Simulation summary

r2SCAN gives a pair made of As on a lattice site and B on a lattice site (As_Si–B_Si) in silicon (Si) (charge 0, C3v symmetry, local vibrational mode: the highest of 2, 2-fold degenerate) a ν_harm of 620 cm⁻¹, a harmonic vibrational frequency (64-site supercell, single k-point) of 621 cm⁻¹ and a harmonic wavenumber ν̃ after ¹¹B → ¹⁰B isotope substitution of the defect boron atom of 645 cm⁻¹.
rev-vdW-DF2 gives the band of the antisymmetric Si-Cl stretch of Cl bonded to Si (3 modes per cell) at the reacting site after the step O-H* + Si2Cl6 → O-Si(SiCl3)Cl2* + HCl (SiCl3 = trichlorosilyl) on amorphous SiO2 surface with 4.1 OH groups per nm² (1.5 nm² supercell) (remark: such values missed their lab check in r2SCAN+rVV10; one small patch, and a learned potential made the glass; the product may have lower forms) an intensity-weighted ⟨ν̃_harm⟩ of 574 cm⁻¹.
r²SCAN+rVV10 gives the band of the O-H stretch of OH bonded to two Al (the lower in wavenumber of 2 such; 4 modes per cell) at the reacting site before the step O-H* + MoOCl4 → O-MoOCl3* + HCl on α-Al2O3(0001) (hydroxylated, bridging OH: 15.3 nm⁻²) (1.4 nm² supercell) (remark: such values missed their lab check in r2SCAN+rVV10) an intensity-weighted ⟨ν̃_harm⟩ of 3806 cm⁻¹, an anharmonic wavenumber estimated from a Morse potential of 3619 cm⁻¹ and a harmonic frequency with H replaced by D of 2769 cm⁻¹.
r²SCAN+rVV10 gives the band of the antisymmetric N-H stretch of weakly hydrogen-bonded NH2 bonded to Si (one mode per cell) at the reacting site after the step N-H* + SiMe2(NMe2)2 → N-SiMe2(NMe2)* + HNMe2 on β-Si3N4(0001) functionalized with NH2 at 6.0/nm² and NH at 6.0/nm² (1.5 nm² supercell) (remark: such values missed their lab check in r2SCAN+rVV10; the product may have lower forms) a ν̃_harm of 3613 cm⁻¹ and a harmonic frequency with H replaced by D of 2663 cm⁻¹.
HSE06 at r²SCAN's lattice predicts that a pair made of the H interstitial and a N self-interstitial (H_i–N_i) in gallium nitride (GaN) (charge 0, C1 symmetry, local vibrational mode: the 3rd highest of 8, a bend or wag of H across its bond to N) has a ν_harm of 1134 cm⁻¹.
PBEsol gives the band of the C-H stretch of CH bonded to three Si (2 modes per cell) at the reacting site before the step H* + H* → H2(g) (at two neighbouring atoms of a step's edge (C-H and C-H); with very narrow terraces) on 4H-SiC(0001) with bilayer steps and hydrogen termination (2.6 nm² supercell) an intensity-weighted ⟨ν̃_harm⟩ of 2947 cm⁻¹.
RPBE at r²SCAN's lattice gives a pair made of a C substitutional on O and a Sr substitutional on Hf (C_O–Sr_Hf) in monoclinic hafnium oxide (P21/c, #14) (charge +2, at a 3-fold site of O, C1 symmetry, local vibrational mode: the 2nd highest of 3, mainly a stretch of O-C) (remark: its lab check passed, but had no case like this) a ν_harm of 1055 cm⁻¹.
PBEsol gives the band of the Mo-Cl stretch of Cl bonded to Mo (mixed with the skeletal bend at Mo bonded to Cl and three O; one mode per cell) at the reacting site after the step O-H* + MoO2Cl2 → O-MoO2Cl* + HCl on Ge(100)-(2×1), with one OH and one H on each dimer, and every OH on the same side of the row (1.3 nm² cell) (remark: the product may have lower forms) a ν̃_harm of 404 cm⁻¹.